YCo2B2 [Fddd, no. 70]
functional: DFT-PBEsol
remark: without LO-TO splitting
highest zone-center phonon frequency: 778 cm-1